First-principles data

When a sheet of TiPtSe2Te2 [Cm] (2 layers) is calculated with rev-vdW-DF2 (remark: doubtful), the work function φ is 4.92 eV.